When the C(O)–F(i) complex in monoclinic hafnium dioxide (charge 0, spin 1/2, on the O site with 3 Hf at a mean 2.08 Å, about C1 symmetry, nucleus: O with 4 Hf at 2.11 to 2.26 Å, 2.95 Å from the atom with the most spin) is calculated with HSE (remark: a lower, rearranged state exists), the ¹⁷O A_iso is -11.5 MHz, the b(¹⁷O) in A∥ = a + 2b is -2.63 MHz, the nuclear quadrupole coupling constant of ¹⁷O is -0.91 MHz, the electric field gradient asymmetry parameter is 0.41, the Voronoi atomic spin population ρ is 0.023 electrons and the integrated s spin density inside the atomic PAW sphere is 0.001 electrons.
When the Ge(Si)–F(i) complex in alpha-quartz silicon(IV) oxide (charge 0, spin 1/2, about C1 symmetry, nucleus: O with 2 Si at 1.60 to 1.63 Å, 2.45 Å from the atom with the most spin) is calculated with DD-PBE0 on HSE06 geometries (remark: HSE06, which gave the structure, may spread the hole too far), the ¹⁷O A_iso is -1.07 MHz, the b(¹⁷O) in A∥ = a + 2b is -6.89 MHz, the nuclear quadrupole coupling constant of ¹⁷O is -4.99 MHz and the Voronoi atomic spin population ρ is 0.033 electrons.